| crystal | space group | system | theory | remark | result |
|---|---|---|---|---|---|
| Co2PtPd | #129 | (100) surface plane, thickness t = 8.0 Å | GAM | - | density of electronic states g(E) within roughly 0.2 eV on either side of the Fermi level 1.181 states/eV per atom; spin polarization near the Fermi level -73.05 %; largest local spin magnetic moment μ_spin 2.117 Bohr magnetons |
| TaNb2 | #65 | (010) surface plane, thickness t = 13.9 Å | PET-MAD-S 1.6 (machine-learned potential) | - | surface energy γ 2.36 J/m² |
| Ir7Rh2 | #162 | - | BEEF-vdW | - | density of electronic states g(E) within roughly 0.2 eV on either side of the Fermi level 1.056 states/eV per atom |
| WPd2Ag | #123 | - | r2SCAN meta-GGA | - | density of electronic states g(E) within roughly 0.4 eV on either side of the Fermi level 0.514 states/eV per atom |
| Mg3HgSSe3 | #6 | - | DFT (PBEsol) | - | formation energy -0.99 eV/atom |
| Co3Pt5 | #123 | (110) surface plane, thickness t = 9.5 Å | r2SCAN meta-GGA | - | WF 5.18 eV |
| Y5TiN6 | #12 | (010) surface plane, thickness t = 15.1 Å | DFT (PBEsol) | - | WF 2.50 eV |
| Ta11Ru | #12 | neutral O at an interstitial site (O_i), 24-atom supercell | HSE06 hybrid DFT | - | density of electronic states g(E) within roughly 0.4 eV on either side of the Fermi level 0.682 states/eV per atom |
| Sc2NiAl4Si2 | - | thin film exposing the (001) face, ≈9-Å-thick layer with the outermost Sc substituted by Hf, indices in the ordered crystal's lattice basis | HSE06 hybrid DFT | - | calculated E_gap 0.00 eV |
| Mn2IrAl | #216 | - | r2SCAN meta-GGA | - | length of lattice vector a 6.107 Å |
| CaAg2Zn2 | #139 | - | DFT-LDA | doubtful: it includes the strain energy of another functional's geometry | formation energy -0.21 eV/atom |
| Ba2SrCl6 | #189 | - | DFT (PBEsol) | - | elastic stiffness coefficient c13 27.28 GPa; elastic stiffness coefficient c33 57.56 GPa; elastic stiffness coefficient c44 20.17 GPa; Poisson's ratio from the Hill-averaged bulk and shear moduli 0.307 |
| SiTeI | C2/m | Se substituting for Te, 16.7% Se | HSE06+D3(BJ) | doubtful: differences from other cells or methods may come from unequal k-meshes, smearings or other settings | calculated max. energy gap near E_F 1.764 eV; calculated occupied-unoccupied gap 1.764 eV |
| Pt2Ni3CuAl6 | #8 | Au on the Pt site (AuPt) (next to 8 Al, 1 Cu, 4 Ni and 1 Pt), substituted fraction x = 1/6 | SevenNet-0 (machine-learned potential) | - | substitution energy 1.37 eV |
| Sc2PBi | #166 | neutral missing P atom (VP), 28-atom supercell | DFT (PBEsol) | - | density of electronic states g(E) within roughly 0.4 eV on either side of the Fermi level 0.588 states/eV per atom |
| Pd6Ge2Sb | #189 | (10-10) surface plane, thickness t = 6.2 Å | optB88-vdW | - | WF 4.48 eV |
| Nb5W2 | #139 | (100) surface plane, thickness t = 8.0 Å | HISS | - | WF 3.69 eV |
| Fr2MgSe2 | #72 | - | PET-MAD-S 1.6 (machine-learned potential) | - | volume 38.5 Å³ per atom |
| ordered AlP0.125As0.875 | #146 | neutral native P interstitial (P_i), 64-atom supercell, referenced to the pure elements | MACE-MPA-0 (machine-learned potential) | - | energy of formation 1.52 eV |
| MgAg2In | #225 | Au on the Ag site (AuAg), substituted fraction x = 1/16 | r2SCAN meta-GGA | - | substitution energy -0.57 eV |
| Zr4TaNb3N8 | #38 | neutral O at an interstitial site (O_i), 32-atom supercell, referenced to the pure elements | HSE06 hybrid DFT | doubtful: it includes the strain energy of another functional's geometry | energy of formation -0.15 eV |
| HfZr2Pt2Se10 | C2/m | - | PET-MAD-S 1.6+D3(BJ) (machine-learned potential) | - | K_0 32 GPa |
| HgSe (mercury selenide) | #59 | (100) surface plane, thickness t = 8.7 Å | r2SCAN meta-GGA | doubtful: it includes the strain energy of another functional's geometry | surface energy γ 0.17 J/m² |
| Ba2Ag3In6 | #189 | (10-10) surface plane, thickness t = 7.4 Å | DFT (PBEsol) | - | calculated E_gap 0.00 eV |